GGA-PBE predicts that ZrMoN2 (No. 187) has a density of states within about 0.4 eV of the Fermi level of 0.519 states/eV per atom. GGA-PBE gives a neutral Se vacancy in Cd3SeTe2 (P3m1) (24-atom cell) a mean outward shift of the defect site's first shell of neighbours of -0.037 Å and a largest shift of a host atom of 0.801 Å. PW91 predicts that a (110) film of LiCl (about 7 Å thick) has an ionization energy of 6.8 eV. DFT-LDA predicts that an ultrathin sheet of Bi4S3Te3 (No. 12) (2 layers) has an electron affinity of 5.3 eV. GGA-PBEsol predicts that a (100) film of WGeSi (about 8 Å thick, with Sn for the outermost Ge) has a work function of 4.6 eV. r2SCAN+rVV10 gives an ultrathin sheet of FePTe3 (No. 148) (1 layer) an electron affinity of 4.8 eV. GGA-PBE gives the point defect Cd_{Hg} (site 2 of 2) in ZnHgS2 (No. 8) (1 in 9) a calculated widest gap near the Fermi level of 0.641 eV and a calculated gap between filled and empty levels of 0.641 eV. DFT-LDA gives the ScInN2(10-10) surface (No. 166) (3.8 Å film) an electron affinity of 4.0 eV. DFT-LDA gives GeSi3 (No. 12) an elastic Debye temperature of 538.1 K. DFT-LDA gives a sheet of TaSnS4 (P2/m) (1 layer) a cleavage energy of 0.2 J/m². HSE06 hybrid DFT gives the point defect V_{O}^{0} in MgZnO2 (No. 115) (32-atom cell) a calculated widest gap near the Fermi level of 2.972 eV and a calculated gap between filled and empty levels of 2.972 eV. When Mg0.5Zn0.5O (alloy) is measured, the band gap is 4.5 eV (film). GGA-PBEsol gives ThP2 (No. 62) a volume of 21 Å³ per atom. DFT-LDA gives Mn (P4132) a density of states within about 0.4 eV of the Fermi level of 1.417 states/eV per atom. r2SCAN meta-GGA predicts that CoPdNi4Si12 (Cmmm) has a density of 5.101 g/cm³, a mean distance to the nearest neighbour of 2.326 Å, a lattice constant a of 5.451 Å, a lattice constant b of 16.09 Å, a lattice constant c of 5.473 Å and a mean distance from Co to its 8 nearest neighbours of 2.311 Å. HSE06 hybrid DFT predicts that the point defect N_{O} (site 2 of 3) in thortveitite-type In2Si2O7 (14.3% N) (remark: doubtful) has a calculated widest gap near the Fermi level of 2.491 eV. PET-OMAD-S (machine-learned potential) predicts that Ge3Si3N8 (No. 166) has a bulk modulus of 268 GPa. GGA-PBEsol predicts that the point defect Vac_{V}^{0} in HfTiVN3 (No. 156) (24-atom cell) has a density of states within about 0.4 eV of the Fermi level of 0.419 states/eV per atom. PBE+D3(BJ) predicts that an ultrathin sheet of WMoSe4 (No. 59) (1 layer) has a formation energy of -0.5 eV per atom. r2SCAN meta-GGA predicts that an ultrathin sheet of TaS2 has a work function of 6.1 eV. GGA-PBE predicts that Al2B3N5 (Imm2) (remark: doubtful: it includes the strain energy of another functional's geometry) has a formation energy of -1.0 eV per atom. BLYP gives the FeSi-type ZrSb(001) surface (8.4 Å film) (remark: doubtful: it includes the strain energy of another functional's geometry) a surface energy of 0.6 J/m². GGA-PBEsol predicts that the point defect N_{O} (site 2 of 2) in ScGa2AlO6 (No. 146) (16.7% N) has a net spin moment of the cell of 1 μB and a largest spin moment on one atom of 0.499 μB. r2SCAN meta-GGA predicts that Fe2Si (No. 69) has a density of states within about 0.4 eV of the Fermi level of 0.693 states/eV per atom, a spin polarisation near the Fermi level of -24.36 % and a largest spin moment on one atom of 1.782 μB. HSE06@PBE predicts that the Zn2SSe(11-20) surface (No. 156) (7.9 Å film) has an ionization energy of 6.7 eV. GGA-PBEsol gives GeSn2SiO8 (No. 10) a formation energy of -1.9 eV per atom. PBE+D3(BJ) predicts that a neutral S vacancy (site 2 of 5) in Hf2TaS5Se (P3m1) (36-atom cell) has a density of states within about 0.4 eV of the Fermi level of 0.374 states/eV per atom. DFT-LDA predicts that the (100) surface of TaW2Mo2 (C2/m) (6.5 Å film) has a calculated band gap of 0.0 eV. revPBE+D3(BJ) predicts that an ultrathin sheet of Sb2Te3 (No. 166) (1 layer) has an ionization energy of 4.8 eV. r2SCAN+rVV10 gives a sheet of PdTiMoS6 (Cm) (2 layers) a cleavage energy of 0.5 J/m². PBEsol+D3 gives the (100) surface of theta-Al2O3 (C2/m) (5.8 Å film) a calculated band gap of 4.0 eV. In experiments on bulk Al2O3 (θ, C2/m), the band gap is 7.4 eV. GGA-PBEsol gives the point defect V_{Cd}^{0} in a sheet of Cd2SbPS6 (30-atom cell) a height between the outermost atoms of 3.693 Å, a mean outward shift of the defect site's first shell of neighbours of 0.102 Å and a largest shift of a host atom of 0.237 Å. PET-OMat-S (machine-learned potential) gives CuAu-I GaAlAs2 a bulk modulus of 63 GPa.